Computed values

* hexagonal AlGaIn2S6 [P-6m2]: PBE0@PBE calculated band gap 2.00 eV
* monoclinic Cr2TiMoN4 [P2/m]: MACE-MPA-0 (machine-learned potential) bulk modulus 228 GPa
* tetragonal Ti2TaBa3O9 [P4/mmm]: revPBE magnetic moment 0.03 μB/atom
* cubic Sn4Cu4AsP3 [P-43m]: MACE-MPA-0 (machine-learned potential) lowest optical phonon at the zone centre (negative if imaginary) -75.88 cm⁻¹